transition-state theory on r2SCAN+rVV10 gives the reaction HfCp(NMe2)3 → Hf(C5H5)(NMe2)2* + NMe2* (HfCp(NMe2)3 = (cyclopentadienyl)tris(dimethylamido)hafnium) at a full inhibitor layer of C6H6 (bound by C6H6 → C6H5* + ½ H2; 2.7 per nm²) on W(110) (clean surface) (1.48 nm² periodic slab, gas held at 10 Pa) (remark: not checked against measurements; from a constrained structure, not a true saddle; the final products' energy is unknown; the inhibitors move aside, over an unknown barrier; with estimated vibrations) a common logarithm of the net per-site reaction rate in s⁻¹ at 150 °C, competition from other reactions ignored of -33.0, a common logarithm of the net per-site reaction rate in s⁻¹ at 250 °C, competition from other reactions ignored of -28.0 and a common logarithm of the net per-site reaction rate in s⁻¹ at 350 °C, competition from other reactions ignored of -24.7. transition-state theory on HSE06-D3(BJ)//r2SCAN+rVV10 gives the reaction O-H* + Hf(MeCp)2Me2 → O-Hf(MeCp)Me2* + MeCpH (Hf(MeCp)2Me2 = dimethylbis(methylcyclopentadienyl)hafnium) on non-crystalline SiO2 with 4.1 surface OH groups per square nanometer (1.45 nm² periodic slab, gas held at 10 Pa) (remark: r2SCAN+rVV10 missed its lab check on sticking probabilities; one patch of a glass that a learned potential made; the saddle may be that of another motion; the slab has a lower form; with estimated vibrations) a common logarithm of the net per-site reaction rate in s⁻¹ at 150 °C, competition from other reactions ignored of -5.6, a common logarithm of the net per-site reaction rate in s⁻¹ at 250 °C, competition from other reactions ignored of -4.8, a common logarithm of the net per-site reaction rate in s⁻¹ at 350 °C, competition from other reactions ignored of -4.4 and a common logarithm of the net per-site reaction rate in s⁻¹ at 450 °C, competition from other reactions ignored of -4.0. transition-state theory on r2SCAN+rVV10 predicts that the reaction APTES → C9H22NO3Si* + H* (by N-H scission, opening one of the surface's Si-N bonds; APTES = (3-aminopropyl)triethoxysilane) on a-Si3N4 with 4.3 NH2/nm² and 4.3 NH/nm² (1.16 nm² periodic slab, gas held at 10 Pa) (remark: this method missed its lab check on sticking probabilities; crowded by its periodic images; its edge-sharing tetrahedra may be unusually reactive; one patch of a glass that a learned potential made; the product can fall back, so it assumes a further step that takes 1 s; the slab has a lower form) has a common logarithm of the net per-site reaction rate in s⁻¹ at 150 °C, competition from other reactions ignored of -3.0, a common logarithm of the net per-site reaction rate in s⁻¹ at 250 °C, competition from other reactions ignored of -4.9, a common logarithm of the net per-site reaction rate in s⁻¹ at 350 °C, competition from other reactions ignored of -6.7 and a common logarithm of the net per-site reaction rate in s⁻¹ at 450 °C, competition from other reactions ignored of -7.9. transition-state theory on ωB97M-V//r2SCAN+rVV10 gives the reaction CH3O3S* + H2O → MeSO3H + OH* at a full inhibitor layer of methanesulfonic acid (bound by MeSO3H + OH* → CH3SO3* + H2O; 4.2 per nm²) on non-crystalline HfO2 with 6.7 surface OH groups per square nanometer (1.19 nm² periodic slab, gas held at 10 Pa) (remark: r2SCAN+rVV10 missed its lab check on layers' densities and losses; a higher saddle may lie on the way; an upper limit; one patch of a glass that a learned potential made; the loss may only thin the layer) a common logarithm of the net per-site reaction rate in s⁻¹ at 150 °C, competition from other reactions ignored of -19.4, a common logarithm of the net per-site reaction rate in s⁻¹ at 250 °C, competition from other reactions ignored of -15.4, a common logarithm of the net per-site reaction rate in s⁻¹ at 350 °C, competition from other reactions ignored of -12.8 and a common logarithm of the net per-site reaction rate in s⁻¹ at 450 °C, competition from other reactions ignored of -10.8. transition-state theory on optB88-vdW//r2SCAN+rVV10 predicts that the reaction [C4H9N]H* + HfCp(NMe2)3 → [C4H9N]Hf(C5H5)(NMe2)2* + HNMe2 (HfCp(NMe2)3 = (cyclopentadienyl)tris(dimethylamido)hafnium) at a full inhibitor layer of butylamine (bound by BuNH2 → C4H10N* + ½ H2; 2.5 per nm²) on bare Ru(0001) (1.57 nm² cell, gas at 10 Pa) (remark: not checked against measurements; an unconfirmed saddle; the separated products may be too high; with estimated vibrations) has a common logarithm of the net per-site reaction rate in s⁻¹ at 150 °C, competition from other reactions ignored of -9.7, a common logarithm of the net per-site reaction rate in s⁻¹ at 250 °C, competition from other reactions ignored of -9.2 and a common logarithm of the net per-site reaction rate in s⁻¹ at 350 °C, competition from other reactions ignored of -8.8. transition-state theory on r2SCAN+rVV10 predicts that the reaction O-H* + MoO2Cl2 → O-MoO2Cl* + HCl at a full inhibitor layer of bis(dimethylamino)dimethylsilane (bound by SiMe2(NMe2)2 + H* → SiC4H12N* + C2H7N; 1.8 per nm²), less one molecule per cell, on non-crystalline Al2O3 with 7.2 surface OH groups per square nanometer (1.11 nm² periodic slab, gas held at 10 Pa) (remark: not checked against measurements; one patch of a glass that a learned potential made; the slab has a lower form; with estimated vibrations) has a common logarithm of the net per-site reaction rate in s⁻¹ at 250 °C, competition from other reactions ignored of 4.2, a common logarithm of the net per-site reaction rate in s⁻¹ at 400 °C, competition from other reactions ignored of 4.1 and a common logarithm of the net per-site reaction rate in s⁻¹ at 550 °C, competition from other reactions ignored of 3.8. transition-state theory on optB88-vdW//r2SCAN+rVV10 predicts that the reaction [C5H7O2]* + MoF6 → F* + [C5H7O2]MoF5* at a full inhibitor layer of acetylacetone (enol) (bound by Hacac → C5H7O2* + ½ H2; 3.4 per nm²) on bare TiN(100) slab (1.78 nm² periodic slab, gas held at 10 Pa) (remark: not checked against measurements; each molecule is taken to wait as the bound ion; from a constrained structure, not a true saddle; its electronic state is in doubt; the adsorbed precursor is ionized, so this holds only at about one per cell; the final products' energy is unknown; with estimated vibrations) has a common logarithm of the net per-site reaction rate in s⁻¹ at 250 °C, competition from other reactions ignored of -18.7, a common logarithm of the net per-site reaction rate in s⁻¹ at 400 °C, competition from other reactions ignored of -11.9 and a common logarithm of the net per-site reaction rate in s⁻¹ at 550 °C, competition from other reactions ignored of -7.9. transition-state theory on r2SCAN+rVV10 predicts that the reaction SiMe3(NMe2) → C5H14NSi* + H* (by C-H scission; SiMe3(NMe2) = (dimethylamino)trimethylsilane) on Mo(110) (clean surface) (1.12 nm² periodic slab, gas held at 10 Pa) (remark: this method missed its lab check on sticking probabilities; assumes that the H is carried off) has a common logarithm of the net per-site reaction rate in s⁻¹ at 150 °C, competition from other reactions ignored of 4.4, a common logarithm of the net per-site reaction rate in s⁻¹ at 250 °C, competition from other reactions ignored of 4.3, a common logarithm of the net per-site reaction rate in s⁻¹ at 350 °C, competition from other reactions ignored of 4.3 and a common logarithm of the net per-site reaction rate in s⁻¹ at 450 °C, competition from other reactions ignored of 4.1. transition-state theory on rev-vdW-DF2//r2SCAN+rVV10 predicts that the reaction HfCp(NMe2)3 → Hf(C5H5)(NMe2)2* + NMe2* (HfCp(NMe2)3 = (cyclopentadienyl)tris(dimethylamido)hafnium) at a full inhibitor layer of pyrrole (bound by pyrrole → C4H4N* + ½ H2; 4.0 per nm²), less one molecule per cell, on Cu(111) (clean surface) (1.48 nm² periodic slab, gas held at 10 Pa) (remark: not checked against measurements; a surface atom is drawn up, over an unknown barrier; from a constrained structure, not a true saddle; the inhibitors move aside, over an unknown barrier; the product can fall back, so it assumes a further step that takes 1 s; with estimated vibrations) has a common logarithm of the net per-site reaction rate in s⁻¹ at 150 °C, competition from other reactions ignored of -15.8, a common logarithm of the net per-site reaction rate in s⁻¹ at 250 °C, competition from other reactions ignored of -16.1 and a common logarithm of the net per-site reaction rate in s⁻¹ at 350 °C, competition from other reactions ignored of -16.2. transition-state theory on r2SCAN+rVV10 predicts that the reaction Ru(tmm)(CO)3 → C7H5O3Ru* + H* (by C-H scission; Ru(tmm)(CO)3 = tricarbonyl(trimethylenemethane)ruthenium) at a full inhibitor layer of aniline (bound by aniline → C6H6N* + ½ H2; 2.0 per nm²) on bare Co(0001) (1.47 nm² cell, gas at 10 Pa) (remark: not checked against measurements; from a constrained structure, not a true saddle; the inhibitors move aside, over an unknown barrier; the top may be a constrained point on the way into the layer; with estimated vibrations) has a common logarithm of the net per-site reaction rate in s⁻¹ at 150 °C, competition from other reactions ignored of -3.2, a common logarithm of the net per-site reaction rate in s⁻¹ at 250 °C, competition from other reactions ignored of -2.9 and a common logarithm of the net per-site reaction rate in s⁻¹ at 350 °C, competition from other reactions ignored of -2.7. transition-state theory on optB88-vdW//r2SCAN+rVV10 gives the reaction [C2H3O2]* + MoCl5 → Cl* + [C2H3O2]MoCl4* at a full inhibitor layer of acetic acid (bound by AcOH + OH* → C2H3O2* + H2O; 3.9 per nm²) on non-crystalline Ta2O5 with 4.7 surface OH groups per square nanometer (1.27 nm² periodic slab, gas held at 10 Pa) (remark: not checked against measurements; from a constrained structure, not a true saddle; in the adsorbed product the ligand only bridges to the surface; one patch of a glass that a learned potential made; other bonds change too; the product can fall back, so it assumes a further step that takes 1 s; the slab has a lower form; with estimated vibrations) a common logarithm of the net per-site reaction rate in s⁻¹ at 250 °C, competition from other reactions ignored of 1.1, a common logarithm of the net per-site reaction rate in s⁻¹ at 400 °C, competition from other reactions ignored of -1.6 and a common logarithm of the net per-site reaction rate in s⁻¹ at 550 °C, competition from other reactions ignored of -3.7.